Relaxed structures from a DFT study of Pd on C's site in C (Fd-3m)

They can include metastable forms and reference structures, such as a clean host or a free molecule. Learned potentials proposed many of the starting structures, and made any amorphous part.

A periodic cell (C215Pd, charge -2, net moment 2 μB), relaxed in HSE06:
216
Lattice="0 0 10.6793 0 -10.6793 0 10.6793 0 0" pbc="T T T"
C 4.255 -6.925 0.195
C 2.037 -4.707 0.296
C 0.442 -10.236 0.444
C 4.008 -10.239 0.442
C 7.579 -10.249 0.445
C 2.231 -8.457 0.444
C 5.834 -8.504 0.448
C 9.343 -8.458 0.444
C 0.44 -6.67 0.449
C 7.569 -6.678 0.442
C 5.787 -4.901 0.444
C 9.341 -4.892 0.444
C 4 -3.11 0.449
C 7.566 -3.112 0.444
C 2.222 -1.331 0.444
C 5.788 -1.334 0.444
C 9.336 -1.327 0.446
C 0.404 -3.074 0.451
C 6.704 -9.374 1.33
C 10.218 -9.361 1.338
C 3.116 -9.345 1.333
C 4.946 -7.616 1.299
C 8.455 -7.566 1.335
Pd 3.167 -5.837 1.282
C 6.675 -5.786 1.333
C 10.231 -5.782 1.337
C 1.29 -3.96 1.317
C 8.453 -4.003 1.336
C 3.112 -2.221 1.337
C 6.691 -2.209 1.338
C 10.212 -2.203 1.333
C 1.333 -0.443 1.336
C 4.896 -0.446 1.335
C 8.457 -0.447 1.334
C 1.301 -7.591 1.362
C 4.921 -3.971 1.362
C 2.224 -10.235 2.226
C 5.791 -10.239 2.224
C 9.337 -10.242 2.224
C 0.412 -8.485 2.224
C 4.006 -8.457 2.219
C 7.569 -8.461 2.224
C 5.787 -6.676 2.219
C 9.341 -6.675 2.227
C 0.435 -4.892 2.228
C 7.565 -4.894 2.226
C 2.222 -3.105 2.228
C 5.815 -3.082 2.224
C 9.339 -3.109 2.227
C 0.439 -1.329 2.227
C 4.005 -1.331 2.227
C 7.572 -1.328 2.224
C 2.038 -6.824 2.412
C 4.154 -4.708 2.412
C 1.329 -9.354 3.121
C 4.893 -9.345 3.111
C 8.453 -9.347 3.117
C 3.088 -7.591 3.148
C 6.675 -7.563 3.111
C 10.22 -7.569 3.123
C 4.921 -5.758 3.148
C 8.453 -5.784 3.117
C 6.684 -3.999 3.121
C 10.23 -4.004 3.116
C 1.334 -2.22 3.116
C 4.899 -2.211 3.123
C 8.454 -2.222 3.117
C 3.114 -0.443 3.117
C 6.677 -0.444 3.117
C 10.231 -0.445 3.117
C 1.29 -5.803 3.159
C 3.133 -3.96 3.159
C 0.441 -10.238 4.008
C 4.005 -10.236 4.008
C 7.564 -10.234 4.005
C 2.226 -8.485 4.037
C 5.783 -8.453 4.001
C 9.339 -8.457 4.008
C 0.404 -6.668 4.045
C 4 -6.67 4.01
C 7.566 -6.675 4.008
C 2.222 -4.892 4.014
C 5.815 -4.896 4.037
C 9.339 -4.893 4.01
C 0.444 -3.114 4.006
C 3.998 -3.074 4.045
C 7.568 -3.111 4.008
C 2.223 -1.329 4.01
C 5.787 -1.329 4.008
C 9.344 -1.335 4.006
C 3.112 -9.361 4.911
C 6.674 -9.344 4.892
C 10.232 -9.345 4.897
C 1.326 -7.568 4.908
C 4.892 -7.562 4.894
C 8.452 -7.566 4.897
C 3.112 -5.782 4.898
C 6.691 -5.781 4.911
C 10.212 -5.786 4.917
C 1.334 -4.004 4.899
C 4.899 -3.996 4.908
C 8.454 -4.002 4.898
C 3.117 -2.203 4.917
C 6.675 -2.223 4.897
C 10.234 -2.224 4.895
C 1.332 -0.445 4.898
C 4.896 -0.443 4.897
C 8.454 -0.445 4.895
C 2.225 -10.242 5.792
C 5.786 -10.234 5.782
C 9.344 -10.235 5.785
C 0.442 -8.457 5.79
C 4.005 -8.458 5.786
C 7.564 -8.456 5.782
C 2.222 -6.675 5.788
C 5.788 -6.675 5.786
C 9.336 -6.673 5.793
C 0.439 -4.893 5.79
C 4.005 -4.892 5.788
C 7.572 -4.895 5.792
C 2.223 -3.109 5.79
C 5.787 -3.111 5.79
C 9.344 -3.113 5.785
C 0.444 -1.335 5.785
C 4.003 -1.327 5.793
C 7.565 -1.334 5.785
C 1.333 -9.347 6.676
C 4.897 -9.349 6.669
C 8.455 -9.345 6.674
C 3.115 -7.566 6.674
C 6.679 -7.567 6.669
C 10.232 -7.566 6.677
C 1.333 -5.784 6.676
C 4.896 -5.785 6.674
C 8.457 -5.785 6.672
C 3.114 -4.003 6.676
C 6.677 -4.003 6.676
C 10.231 -4.002 6.675
C 1.332 -2.222 6.675
C 4.896 -2.223 6.677
C 8.454 -2.224 6.675
C 3.115 -0.447 6.672
C 6.675 -0.446 6.674
C 10.234 -0.445 6.675
C 0.445 -10.234 7.565
C 4.004 -10.249 7.55
C 7.566 -10.236 7.563
C 2.226 -8.46 7.56
C 5.79 -8.459 7.555
C 9.347 -8.456 7.565
C 0.442 -6.675 7.563
C 4.008 -6.678 7.56
C 7.579 -6.674 7.55
C 2.224 -4.894 7.564
C 5.791 -4.896 7.56
C 9.337 -4.895 7.557
C 0.441 -3.111 7.561
C 4.005 -3.112 7.563
C 7.564 -3.115 7.565
C 2.225 -1.328 7.557
C 5.786 -1.338 7.565
C 9.344 -1.334 7.564
C 3.12 -9.374 8.425
C 4.905 -7.574 8.435
C 8.46 -7.567 8.45
C 6.704 -5.79 8.425
C 10.218 -5.781 8.438
C 1.329 -3.999 8.445
C 3.112 -2.209 8.438
C 4.897 -0.45 8.45
C 6.678 -9.348 8.451
C 10.237 -9.344 8.455
C 1.338 -7.563 8.454
C 3.116 -5.786 8.454
C 4.893 -4.008 8.454
C 8.453 -4.003 8.452
C 6.674 -2.227 8.455
C 10.232 -2.223 8.454
C 1.333 -0.444 8.452
C 8.455 -0.446 8.454
C 2.226 -10.239 9.338
C 5.79 -10.244 9.339
C 9.347 -10.234 9.343
C 0.448 -8.453 9.346
C 4.002 -8.504 9.295
C 7.574 -8.459 9.339
C 2.231 -6.676 9.342
C 5.834 -6.672 9.295
C 9.343 -6.675 9.341
C 0.412 -4.896 9.314
C 4.006 -4.901 9.342
C 7.569 -4.896 9.338
C 2.226 -3.082 9.314
C 5.783 -3.118 9.346
C 9.339 -3.111 9.342
C 0.442 -1.329 9.342
C 4.005 -1.334 9.341
C 7.564 -1.338 9.343
C 4.905 -9.364 10.225
C 1.338 -9.345 10.236
C 8.46 -9.349 10.232
C 3.151 -7.615 10.184
C 6.694 -7.575 10.225
C 10.235 -7.562 10.237
C 1.301 -5.758 10.208
C 4.946 -5.821 10.184
C 8.455 -5.785 10.233
C 3.088 -3.971 10.208
C 6.675 -4.008 10.236
C 10.22 -3.996 10.23
C 1.326 -2.211 10.23
C 4.892 -2.226 10.237
C 8.452 -2.223 10.233
C 6.679 -0.45 10.232
C 3.115 -0.446 10.233
C 10.232 -0.443 10.233

A periodic cell (C215Pd, charge -1, net moment 3 μB), relaxed in HSE06:
216
Lattice="0 0 10.6793 0 -10.6793 0 10.6793 0 0" pbc="T T T"
C 4.195 -6.864 0.255
C 2.035 -4.705 0.255
C 0.441 -10.238 0.444
C 4.007 -10.238 0.443
C 7.573 -10.243 0.445
C 2.227 -8.462 0.447
C 5.823 -8.492 0.445
C 9.341 -8.459 0.444
C 0.437 -6.673 0.447
C 7.568 -6.677 0.443
C 5.792 -4.896 0.447
C 9.341 -4.893 0.443
C 0.407 -3.077 0.445
C 4.003 -3.107 0.447
C 7.568 -3.11 0.444
C 2.223 -1.331 0.443
C 5.789 -1.332 0.444
C 9.336 -1.326 0.445
C 6.694 -9.364 1.332
C 10.215 -9.364 1.338
C 3.115 -9.349 1.335
C 4.936 -7.606 1.312
C 8.455 -7.567 1.335
Pd 3.115 -5.785 1.335
C 6.679 -5.785 1.335
C 10.23 -5.785 1.335
C 1.294 -3.964 1.312
C 8.455 -4.003 1.335
C 3.115 -2.221 1.335
C 6.694 -2.205 1.338
C 10.215 -2.205 1.332
C 1.333 -0.445 1.335
C 4.897 -0.445 1.335
C 8.455 -0.445 1.335
C 1.294 -7.606 1.358
C 4.936 -3.964 1.358
C 2.223 -10.238 2.227
C 5.789 -10.238 2.225
C 9.336 -10.243 2.225
C 0.407 -8.492 2.225
C 4.003 -8.462 2.223
C 7.568 -8.459 2.225
C 5.792 -6.673 2.223
C 9.341 -6.677 2.227
C 0.437 -4.896 2.223
C 7.568 -4.893 2.227
C 2.227 -3.107 2.223
C 5.823 -3.077 2.225
C 9.341 -3.11 2.225
C 0.441 -1.332 2.225
C 4.007 -1.331 2.227
C 7.573 -1.326 2.225
C 2.035 -6.864 2.415
C 4.195 -4.705 2.415
C 1.327 -9.36 3.122
C 4.894 -9.346 3.114
C 8.452 -9.348 3.117
C 6.677 -7.564 3.114
C 10.219 -7.572 3.122
C 8.455 -5.785 3.117
C 6.69 -3.997 3.122
C 10.233 -4.005 3.114
C 1.336 -2.223 3.114
C 4.902 -2.21 3.122
C 8.457 -2.222 3.117
C 3.115 -0.445 3.117
C 6.678 -0.443 3.117
C 10.231 -0.447 3.117
C 3.092 -7.606 3.156
C 1.294 -5.808 3.156
C 4.936 -5.762 3.156
C 3.138 -3.964 3.156
C 0.441 -10.241 4.009
C 4.005 -10.238 4.009
C 7.564 -10.234 4.006
C 2.225 -8.492 4.042
C 5.784 -8.453 4.004
C 9.338 -8.459 4.009
C 0.407 -6.674 4.042
C 4.003 -6.673 4.012
C 7.568 -6.675 4.009
C 2.227 -4.896 4.012
C 5.823 -4.895 4.042
C 9.341 -4.894 4.009
C 0.446 -3.116 4.004
C 4.005 -3.077 4.042
C 7.571 -3.111 4.009
C 2.224 -1.332 4.009
C 5.789 -1.328 4.009
C 9.345 -1.336 4.006
C 3.112 -9.364 4.914
C 6.674 -9.344 4.894
C 10.232 -9.347 4.897
C 1.327 -7.572 4.91
C 4.894 -7.564 4.897
C 8.452 -7.567 4.898
C 3.115 -5.785 4.899
C 6.694 -5.782 4.914
C 10.215 -5.787 4.914
C 1.336 -4.005 4.896
C 4.902 -3.997 4.91
C 8.457 -4.002 4.898
C 3.118 -2.205 4.914
C 6.677 -2.223 4.897
C 10.235 -2.225 4.894
C 1.333 -0.447 4.898
C 4.897 -0.443 4.898
C 8.455 -0.445 4.896
C 2.225 -10.243 5.793
C 5.786 -10.234 5.784
C 9.344 -10.235 5.786
C 0.441 -8.459 5.791
C 4.005 -8.459 5.788
C 7.564 -8.456 5.784
C 2.223 -6.677 5.788
C 5.789 -6.675 5.788
C 9.336 -6.675 5.793
C 0.441 -4.894 5.788
C 4.007 -4.893 5.788
C 7.573 -4.895 5.793
C 2.224 -3.11 5.788
C 5.789 -3.111 5.791
C 9.345 -3.114 5.784
C 0.444 -1.336 5.784
C 4.005 -1.326 5.793
C 7.566 -1.334 5.786
C 1.333 -9.348 6.677
C 4.897 -9.348 6.672
C 8.455 -9.345 6.675
C 3.115 -7.567 6.675
C 6.678 -7.567 6.672
C 10.231 -7.567 6.677
C 1.333 -5.785 6.675
C 4.897 -5.785 6.675
C 8.455 -5.785 6.675
C 3.115 -4.003 6.675
C 6.678 -4.002 6.677
C 10.231 -4.002 6.672
C 1.333 -2.222 6.672
C 4.897 -2.222 6.677
C 8.455 -2.224 6.675
C 3.115 -0.445 6.675
C 6.676 -0.445 6.675
C 10.233 -0.445 6.675
C 0.444 -10.234 7.565
C 4.005 -10.243 7.556
C 7.566 -10.235 7.564
C 2.224 -8.459 7.561
C 5.789 -8.459 7.558
C 9.345 -8.456 7.565
C 0.441 -6.675 7.561
C 4.007 -6.677 7.561
C 7.573 -6.675 7.556
C 2.223 -4.893 7.561
C 5.789 -4.894 7.561
C 9.336 -4.895 7.556
C 0.441 -3.111 7.558
C 4.005 -3.11 7.561
C 7.564 -3.114 7.565
C 2.225 -1.326 7.556
C 5.786 -1.336 7.565
C 9.344 -1.334 7.564
C 3.118 -9.364 8.435
C 4.902 -7.572 8.439
C 6.694 -5.787 8.435
C 10.215 -5.782 8.435
C 1.327 -3.997 8.439
C 3.112 -2.205 8.435
C 6.677 -9.347 8.452
C 10.235 -9.344 8.455
C 1.336 -7.564 8.453
C 8.457 -7.567 8.451
C 3.115 -5.785 8.45
C 4.894 -4.005 8.453
C 8.452 -4.002 8.451
C 6.674 -2.225 8.455
C 10.232 -2.223 8.452
C 1.333 -0.443 8.451
C 4.897 -0.447 8.451
C 8.455 -0.445 8.453
C 2.224 -10.238 9.34
C 5.789 -10.241 9.34
C 9.345 -10.234 9.343
C 0.446 -8.453 9.345
C 4.005 -8.492 9.307
C 7.571 -8.459 9.34
C 2.227 -6.673 9.337
C 5.823 -6.674 9.307
C 9.341 -6.675 9.34
C 0.407 -4.895 9.307
C 4.003 -4.896 9.337
C 7.568 -4.894 9.34
C 2.225 -3.077 9.307
C 5.784 -3.116 9.345
C 9.338 -3.111 9.34
C 0.441 -1.328 9.34
C 4.005 -1.332 9.34
C 7.564 -1.336 9.343
C 4.902 -9.36 10.227
C 1.336 -9.346 10.235
C 8.457 -9.348 10.232
C 3.138 -7.606 10.193
C 6.69 -7.572 10.227
C 10.233 -7.564 10.235
C 1.294 -5.762 10.193
C 4.936 -5.808 10.193
C 8.455 -5.785 10.232
C 3.092 -3.964 10.193
C 6.677 -4.005 10.235
C 10.219 -3.997 10.227
C 1.327 -2.21 10.227
C 4.894 -2.223 10.235
C 8.452 -2.222 10.232
C 3.115 -0.445 10.232
C 6.678 -0.447 10.232
C 10.231 -0.443 10.232

A periodic cell (C215Pd, net moment 2 μB), relaxed in HSE06:
216
Lattice="0 0 10.6793 0 -10.6793 0 10.6793 0 0" pbc="T T T"
C 2.04 -4.71 0.216
C 4.131 -6.801 0.319
C 0.439 -10.24 0.444
C 4.006 -10.237 0.444
C 7.568 -10.238 0.445
C 2.22 -8.468 0.449
C 5.807 -8.477 0.445
C 9.339 -8.46 0.444
C 0.434 -6.676 0.444
C 7.567 -6.675 0.444
C 5.798 -4.89 0.449
C 9.34 -4.893 0.441
C 0.412 -3.082 0.436
C 4.006 -3.104 0.444
C 7.57 -3.109 0.444
C 2.223 -1.331 0.441
C 5.79 -1.329 0.444
C 9.336 -1.327 0.443
C 3.113 -9.352 1.336
C 6.685 -9.355 1.335
C 10.212 -9.367 1.337
C 4.92 -7.589 1.329
C 8.453 -7.567 1.335
C 6.682 -5.783 1.336
C 10.229 -5.788 1.332
C 1.299 -3.969 1.306
C 8.457 -4.002 1.334
C 3.118 -2.219 1.332
C 6.697 -2.203 1.337
C 10.219 -2.21 1.33
C 1.333 -0.447 1.334
C 4.898 -0.444 1.335
C 8.453 -0.444 1.335
C 1.287 -7.62 1.354
Pd 3.063 -5.733 1.387
C 4.951 -3.956 1.354
C 2.222 -10.242 2.228
C 5.788 -10.237 2.227
C 9.335 -10.245 2.225
C 0.402 -8.5 2.226
C 4.001 -8.468 2.229
C 7.567 -8.458 2.227
C 5.798 -6.67 2.229
C 9.34 -6.679 2.226
C 0.439 -4.903 2.217
C 7.572 -4.892 2.228
C 2.233 -3.109 2.217
C 5.83 -3.072 2.226
C 9.344 -3.112 2.223
C 0.443 -1.335 2.223
C 4.009 -1.331 2.226
C 7.575 -1.325 2.225
C 2.04 -6.903 2.409
C 4.233 -4.71 2.409
C 1.326 -9.365 3.124
C 4.896 -9.349 3.117
C 8.452 -9.349 3.118
C 6.679 -7.565 3.117
C 10.218 -7.577 3.121
C 8.457 -5.786 3.117
C 6.696 -3.996 3.124
C 10.236 -4.008 3.112
C 1.338 -2.227 3.112
C 4.907 -2.209 3.121
C 8.46 -2.222 3.116
C 10.232 -0.45 3.116
C 3.116 -0.447 3.117
C 6.679 -0.442 3.118
C 3.096 -7.62 3.163
C 1.299 -5.813 3.151
C 4.951 -5.766 3.163
C 3.143 -3.969 3.151
C 0.44 -10.245 4.009
C 4.006 -10.24 4.011
C 7.564 -10.234 4.007
C 2.224 -8.5 4.048
C 5.785 -8.455 4.006
C 9.337 -8.461 4.01
C 0.412 -6.684 4.038
C 4.006 -6.676 4.016
C 7.57 -6.676 4.011
C 2.233 -4.903 4.011
C 5.83 -4.893 4.048
C 9.344 -4.896 4.007
C 0.449 -3.119 4.001
C 4.014 -3.082 4.038
C 7.575 -3.11 4.009
C 2.226 -1.335 4.007
C 5.791 -1.327 4.01
C 9.346 -1.337 4.005
C 3.113 -9.367 4.917
C 6.675 -9.344 4.896
C 10.232 -9.349 4.897
C 1.328 -7.577 4.911
C 4.896 -7.566 4.899
C 8.453 -7.568 4.899
C 3.118 -5.788 4.9
C 6.697 -5.783 4.917
C 10.219 -5.789 4.91
C 1.338 -4.008 4.893
C 4.907 -3.998 4.911
C 8.46 -4.003 4.897
C 3.119 -2.21 4.91
C 6.68 -2.222 4.897
C 10.236 -2.227 4.893
C 1.333 -0.45 4.897
C 4.898 -0.443 4.899
C 8.455 -0.446 4.896
C 2.225 -10.245 5.794
C 5.786 -10.233 5.786
C 9.343 -10.236 5.786
C 0.44 -8.461 5.792
C 4.005 -8.46 5.79
C 7.563 -8.456 5.786
C 2.223 -6.679 5.789
C 5.79 -6.675 5.79
C 9.336 -6.677 5.793
C 0.443 -4.896 5.785
C 4.009 -4.893 5.789
C 7.575 -4.895 5.794
C 2.226 -3.112 5.785
C 5.791 -3.11 5.792
C 9.346 -3.114 5.783
C 0.444 -1.337 5.783
C 4.007 -1.327 5.793
C 7.566 -1.334 5.786
C 1.332 -9.349 6.677
C 4.897 -9.346 6.676
C 8.454 -9.346 6.675
C 3.115 -7.567 6.676
C 6.676 -7.566 6.676
C 10.23 -7.568 6.676
C 1.333 -5.786 6.672
C 4.898 -5.785 6.676
C 8.453 -5.784 6.676
C 3.116 -4.002 6.672
C 6.679 -4.002 6.677
C 10.232 -4.003 6.669
C 1.333 -2.222 6.669
C 4.898 -2.221 6.676
C 8.455 -2.224 6.674
C 3.115 -0.444 6.676
C 6.676 -0.444 6.675
C 10.233 -0.446 6.674
C 0.443 -10.234 7.565
C 4.005 -10.238 7.561
C 7.565 -10.234 7.564
C 2.223 -8.458 7.562
C 5.787 -8.457 7.562
C 9.343 -8.456 7.566
C 0.439 -6.676 7.559
C 4.006 -6.675 7.562
C 7.568 -6.675 7.561
C 2.222 -4.892 7.557
C 5.788 -4.893 7.562
C 9.335 -4.895 7.554
C 0.44 -3.11 7.554
C 4.006 -3.109 7.559
C 7.564 -3.112 7.565
C 2.225 -1.325 7.554
C 5.786 -1.333 7.566
C 9.343 -1.334 7.563
C 3.114 -9.355 8.444
C 4.898 -7.568 8.446
C 3.113 -5.783 8.447
C 6.685 -5.784 8.444
C 10.212 -5.783 8.432
C 1.326 -3.996 8.433
C 8.452 -4.002 8.45
C 3.113 -2.203 8.432
C 10.232 -2.222 8.449
C 1.332 -0.442 8.45
C 6.675 -9.345 8.454
C 10.233 -9.344 8.454
C 1.332 -7.565 8.45
C 8.453 -7.566 8.453
C 4.896 -4.002 8.45
C 6.675 -2.223 8.454
C 4.897 -0.444 8.453
C 8.454 -0.444 8.453
C 2.223 -10.236 9.341
C 5.787 -10.236 9.342
C 9.343 -10.233 9.343
C 0.444 -8.455 9.344
C 4.005 -8.477 9.322
C 7.567 -8.457 9.342
C 2.22 -6.67 9.331
C 5.807 -6.675 9.322
C 9.339 -6.675 9.339
C 0.402 -4.893 9.299
C 4.001 -4.89 9.331
C 7.567 -4.893 9.341
C 2.224 -3.072 9.299
C 5.785 -3.113 9.344
C 9.337 -3.11 9.338
C 0.44 -1.327 9.338
C 4.005 -1.329 9.339
C 7.563 -1.333 9.343
C 4.898 -9.352 10.231
C 1.332 -9.349 10.233
C 8.453 -9.346 10.232
C 3.12 -7.589 10.209
C 6.683 -7.568 10.231
C 10.23 -7.566 10.233
C 1.287 -5.766 10.178
C 4.92 -5.79 10.209
C 8.453 -5.785 10.231
C 3.096 -3.956 10.178
C 6.679 -4.002 10.233
C 10.218 -3.998 10.222
C 1.328 -2.209 10.222
C 4.896 -2.22 10.233
C 8.453 -2.221 10.231
C 3.115 -0.444 10.231
C 6.676 -0.444 10.232
C 10.23 -0.443 10.231

A periodic cell (C215Pd, charge +1, net moment 1 μB), relaxed in HSE06:
216
Lattice="0 0 10.6793 0 -10.6793 0 10.6793 0 0" pbc="T T T"
C 4.254 -6.924 0.196
C 2.057 -4.727 0.326
C 0.442 -10.236 0.445
C 4.009 -10.241 0.441
C 7.577 -10.247 0.443
C 2.232 -8.465 0.444
C 5.834 -8.504 0.436
C 9.343 -8.458 0.444
C 0.431 -6.67 0.45
C 7.571 -6.679 0.441
C 5.796 -4.902 0.444
C 9.338 -4.891 0.444
C 0.409 -3.079 0.443
C 4 -3.101 0.45
C 7.566 -3.112 0.445
C 2.222 -1.329 0.444
C 5.788 -1.334 0.445
C 9.338 -1.329 0.445
C 3.116 -9.351 1.333
C 6.699 -9.369 1.332
C 10.223 -9.355 1.336
C 1.302 -7.587 1.348
C 4.952 -7.622 1.313
C 8.456 -7.567 1.335
Pd 3.181 -5.85 1.269
C 6.682 -5.786 1.333
C 10.224 -5.781 1.338
C 1.29 -3.96 1.333
C 4.917 -3.972 1.348
C 8.452 -4.002 1.336
C 3.112 -2.215 1.338
C 6.685 -2.214 1.336
C 10.217 -2.208 1.336
C 1.332 -0.443 1.336
C 4.897 -0.446 1.335
C 8.457 -0.447 1.335
C 2.223 -10.236 2.227
C 5.79 -10.239 2.224
C 9.339 -10.239 2.226
C 0.417 -8.479 2.234
C 4.005 -8.465 2.218
C 7.569 -8.46 2.224
C 5.796 -6.675 2.218
C 9.338 -6.675 2.228
C 0.426 -4.89 2.229
C 7.567 -4.893 2.227
C 2.22 -3.096 2.229
C 5.809 -3.087 2.234
C 9.338 -3.109 2.227
C 0.439 -1.329 2.227
C 4.006 -1.329 2.228
C 7.569 -1.33 2.226
C 2.057 -6.794 2.393
C 4.124 -4.727 2.393
C 1.328 -9.354 3.121
C 4.896 -9.347 3.115
C 8.453 -9.347 3.117
C 3.102 -7.587 3.148
C 6.677 -7.566 3.115
C 10.22 -7.568 3.124
C 4.917 -5.772 3.148
C 8.452 -5.784 3.118
C 6.684 -3.998 3.121
C 10.226 -4 3.12
C 1.33 -2.216 3.12
C 4.898 -2.21 3.124
C 8.454 -2.221 3.118
C 3.114 -0.443 3.118
C 6.677 -0.444 3.117
C 10.231 -0.444 3.118
C 1.29 -5.786 3.16
C 3.116 -3.96 3.16
C 0.44 -10.238 4.01
C 4.005 -10.236 4.007
C 7.564 -10.234 4.005
C 2.216 -8.479 4.032
C 5.784 -8.454 4.003
C 9.338 -8.458 4.009
C 0.409 -6.676 4.041
C 4 -6.67 4.019
C 7.566 -6.675 4.007
C 2.22 -4.89 4.024
C 5.809 -4.886 4.032
C 9.338 -4.892 4.01
C 0.442 -3.112 4.008
C 4.006 -3.079 4.041
C 7.568 -3.11 4.01
C 2.223 -1.329 4.01
C 5.788 -1.328 4.009
C 9.343 -1.334 4.007
C 3.114 -9.355 4.906
C 6.675 -9.345 4.893
C 10.231 -9.346 4.898
C 1.326 -7.568 4.909
C 4.895 -7.565 4.897
C 8.452 -7.566 4.897
C 3.112 -5.781 4.905
C 6.685 -5.784 4.906
C 10.217 -5.783 4.912
C 1.33 -4 4.903
C 4.898 -3.996 4.909
C 8.454 -4.001 4.898
C 3.113 -2.208 4.912
C 6.676 -2.222 4.898
C 10.232 -2.223 4.897
C 1.332 -0.444 4.898
C 4.896 -0.443 4.897
C 8.454 -0.444 4.896
C 2.223 -10.239 5.79
C 5.787 -10.235 5.782
C 9.343 -10.235 5.786
C 0.44 -8.458 5.791
C 4.005 -8.458 5.785
C 7.565 -8.456 5.782
C 2.222 -6.675 5.791
C 5.788 -6.675 5.785
C 9.338 -6.675 5.791
C 0.439 -4.892 5.791
C 4.006 -4.891 5.791
C 7.569 -4.893 5.79
C 2.223 -3.109 5.791
C 5.788 -3.11 5.791
C 9.343 -3.112 5.786
C 0.443 -1.334 5.786
C 4.005 -1.329 5.791
C 7.565 -1.334 5.786
C 1.333 -9.347 6.676
C 4.898 -9.35 6.669
C 8.455 -9.346 6.674
C 3.115 -7.567 6.673
C 6.68 -7.568 6.669
C 10.232 -7.566 6.677
C 1.332 -5.784 6.677
C 4.897 -5.785 6.673
C 8.457 -5.785 6.672
C 3.114 -4.002 6.677
C 6.677 -4.002 6.676
C 10.231 -4.001 6.675
C 1.332 -2.221 6.675
C 4.896 -2.223 6.677
C 8.454 -2.224 6.675
C 3.115 -0.447 6.672
C 6.676 -0.446 6.674
C 10.233 -0.444 6.675
C 0.444 -10.234 7.565
C 4.007 -10.247 7.552
C 7.567 -10.237 7.562
C 2.226 -8.46 7.56
C 5.792 -8.462 7.552
C 9.347 -8.456 7.564
C 0.442 -6.675 7.563
C 4.009 -6.679 7.558
C 7.577 -6.676 7.552
C 2.223 -4.893 7.562
C 5.79 -4.895 7.56
C 9.339 -4.893 7.56
C 0.44 -3.11 7.561
C 4.005 -3.112 7.563
C 7.564 -3.114 7.565
C 2.223 -1.33 7.56
C 5.787 -1.337 7.564
C 9.343 -1.334 7.564
C 3.118 -9.369 8.43
C 6.68 -9.35 8.449
C 4.907 -7.577 8.431
C 8.46 -7.568 8.449
C 3.116 -5.786 8.447
C 6.699 -5.788 8.43
C 10.223 -5.784 8.444
C 1.328 -3.998 8.445
C 3.114 -2.214 8.444
C 4.898 -0.451 8.449
C 10.236 -9.345 8.454
C 1.335 -7.566 8.452
C 4.896 -4.005 8.452
C 8.453 -4.002 8.452
C 6.675 -2.226 8.454
C 10.231 -2.222 8.453
C 1.333 -0.444 8.452
C 8.455 -0.446 8.453
C 2.226 -10.239 9.339
C 5.792 -10.247 9.337
C 9.347 -10.235 9.342
C 0.447 -8.454 9.345
C 4.013 -8.504 9.295
C 7.577 -8.462 9.337
C 2.232 -6.675 9.333
C 5.834 -6.683 9.295
C 9.343 -6.675 9.341
C 0.417 -4.886 9.32
C 4.005 -4.902 9.333
C 7.569 -4.895 9.339
C 2.216 -3.087 9.32
C 5.784 -3.116 9.345
C 9.338 -3.11 9.341
C 0.44 -1.328 9.341
C 4.005 -1.334 9.341
C 7.565 -1.337 9.342
C 4.907 -9.368 10.222
C 1.335 -9.347 10.233
C 8.46 -9.35 10.231
C 3.136 -7.622 10.177
C 6.698 -7.577 10.222
C 10.232 -7.565 10.234
C 1.302 -5.772 10.212
C 4.952 -5.806 10.177
C 8.456 -5.785 10.232
C 3.102 -3.972 10.212
C 6.677 -4.005 10.233
C 10.22 -3.996 10.231
C 1.326 -2.21 10.231
C 4.895 -2.223 10.234
C 8.452 -2.223 10.233
C 6.68 -0.451 10.231
C 3.115 -0.446 10.232
C 10.232 -0.443 10.233
